SrCa3Pb2Ti2O12 (space group P-4) | MACE-MPA-0 (machine-learned potential) | energy of formation -2.52 eV/atom
ordered In₁.₅Al₀.₅O₃ (space group Cm) | DFT-r2SCAN | energy of formation -2.05 eV/atom
Pb₂Ba₃Ge₇ (space group C2/m) | PET-OMAD-S (machine-learned potential) | energy of formation -0.29 eV/atom
Pd₈Ba₄PN₃Sb₄ (space group I4mm) | PET-OMat-S (machine-learned potential) | energy of formation -0.29 eV/atom
Hf₄CN (space group Cmmm) | DFT (LDA) | energy of formation -1.20 eV/atom
YAl4 (space group Imma) | PET-OMat-S (machine-learned potential) | energy of formation -0.35 eV/atom
Cu₂Pt (space group Immm) | DFT-PBE | energy of formation -0.13 eV/atom
Ga3Se2S, sheet | PET-OMat-S (machine-learned potential) | energy of formation -0.61 eV/atom
chalcopyrite cadmium silicon arsenide | PET-MAD-S 1.6+D3(BJ) (machine-learned potential) | energy of formation -0.19 eV/atom; vs experiment: formation enthalpy = -74.5 kJ/mol
ordered Fe₂Al₀.₅Ga₀.₅O₄ (space group F-43m) | DFT-PBE (remark: doubtful: it includes the strain energy of another functional's geometry) | energy of formation -1.60 eV/atom
ordered Sc₀.₁₂₅Ga₀.₁₂₅Al₀.₇₅N (space group P1) | PET-OMAD-S (machine-learned potential) | energy of formation -1.38 eV/atom
AlNiY (space group P-62m) | DFT-PBE | energy of formation -0.61 eV/atom